crystal  space group  system  method  remark  result
corundum (Al2O3)  -  Hg atom occupying an Al lattice site, μ_tot(q = +1) = 2 μB, μ_tot(q = 0) = 1 μB  r2SCAN  -  configuration coordinate displacement ΔQ for the +1/0 transition 2.10 amu^½ Å; largest atomic displacement between the +1 and 0 charge states 0.12 angstrom
InGaZnO4  P2/m, No. 10  defect pair of a Li atom occupying a Zn lattice site and a N atom occupying an O lattice site, ordered-cation model, O site with local environment Ga×2, Zn×2, mean 2.03 Å, N↑ − N↓ equivalent to 1 μB at q = -1 and 0 μB at q = -2  r2SCAN  the pair isn't bound at some charges; one charge would lose its carrier to a band  configuration coordinate displacement ΔQ for the -1/-2 transition 5.64 amu^½ Å; largest atomic displacement between the -1 and -2 charge states 0.46 angstrom
alpha-quartz GeO2  P3121  B on Ge's site, net spin 1 μB at charge 0 and 0 μB at charge -1  HSE06  -  configuration coordinate displacement ΔQ for the 0/-1 transition 6.01 amu^½ Å; largest atomic displacement between the 0 and -1 charge states 0.68 angstrom
N on O's site near the interface of amorphous HfO2 on amorphous InGa3Zn2O8  -  1.1 Å into the amorphous HfO2 from interface 1, at a site bonded to 3 Hf  HSE06  one site in one model; includes a wider rearrangement of the stack; not converged with the cell's size; this method missed its lab check; includes rebonding  configuration coordinate displacement ΔQ for the +4/-1 transition 38.0 amu^½ Å
monoclinic Ga2O3  -  Bi atom occupying a Ga lattice site, Ga site with O coordination number 6 and average bond distance 2.00 Å, supercell moment 0 μB for charge +2, 1 μB for charge +1  HSE06  -  configuration coordinate displacement ΔQ for the +2/+1 transition 2.10 amu^½ Å; largest atomic displacement between the +2 and +1 charge states 0.16 angstrom
interstitial O near the interface of amorphous HfO2 on monolayer MoS2  -  0.1 Å into the monolayer MoS2 from interface 2, bonded to 3 Hf at charge +2, bonded to 3 Hf at charge -2  HSE06+D3(BJ)  one site in one model; includes a wider rearrangement of the stack; the defect moves or rebonds away from this site; its depth differs with its charge; this method missed its lab check; includes rebonding  configuration coordinate displacement ΔQ for the 0/-2 transition 25.4 amu^½ Å
interstitial O near the interfaces of the HfO2/SiO2 stack on Si(001)  -  0.1 Å into the amorphous SiO2 from interface 2, the first interface of SiO2 with HfO2, bonded to 1 Hf + 1 O + 1 Si at charge 0, bonded to 1 Hf + 1 Si at charge -2  HSE06  one site in one model; one charge is only metastable; the defect moves or rebonds away from this site; its depth differs with its charge; this method missed its lab check; includes rebonding  configuration coordinate displacement ΔQ for the -1/-2 transition 22.5 amu^½ Å
O interstitial near the amorphous Al2O3/amorphous SiO2 interface  -  2.6 Å deep in a-Al2O3 from interface 1, coordination 1 Al + 1 Si (q = +1), 1 Al + 1 Si (q = -2)  HSE06  one site in one model; the glass itself may hold the carrier; includes a wider rearrangement of the stack; the defect moves or rebonds away from this site; not converged with the cell's size; its depth differs with its charge; this method missed its lab check; includes rebonding  configuration coordinate displacement ΔQ for the +1/-1 transition 27.2 amu^½ Å